We ran PBEsol on HSE06 geometries on the complex formed by an aluminum-on-gallium substitution and the gallium vacancy in wurtzite GaN (charge -1, spin 1, about C1 symmetry, nucleus: Ga with 4 N at 1.93 to 1.98 Å, 1.93 Å from the atom with the most spin) (remark: the isotropic part lacks core polarization) and found that its Fermi contact term for ⁶⁹Ga is -38.1 MHz and its anisotropic part (A∥ − a_iso)/2 of the ⁶⁹Ga hyperfine interaction is 0.54 MHz.
We ran r2SCAN on HSE06 geometries on Ir on Ga's site in InGaZnO4 (space group P2/m) (Ga and Zn ordered in rows, charge +3, spin 1/2, about Cs symmetry, nucleus: Ga with 4 O at 1.85 to 1.94 Å, 3.24 Å from the atom with the most spin) (remark: the isotropic part lacks core polarization; in a test radical the isotropic part was over 25% off the all-electron value) and found that its Fermi contact term for ⁶⁹Ga is -5.29 MHz and its anisotropic part (A∥ − a_iso)/2 of the ⁶⁹Ga hyperfine interaction is 0.24 MHz.
When the complex formed by a fluorine-on-oxygen substitution and a nitrogen-on-oxygen substitution in β-Ga2O3 (charge +1, spin 1/2, on the O site with 3 Ga at a mean 1.91 Å and the O site with 3 Ga at a mean 1.87 Å, about C1 symmetry, nucleus: Ga with 1 N at 1.93 Å and 4 O at 1.94 to 2.08 Å, 1.93 Å from the atom with the most spin) is calculated with r2SCAN on HSE06 geometries (remark: the isotropic part lacks core polarization; in a test radical the isotropic part was over 25% off the all-electron value), the Fermi contact term for ⁶⁹Ga is -140 MHz and the anisotropic part (A∥ − a_iso)/2 of the ⁶⁹Ga hyperfine interaction is 2.39 MHz.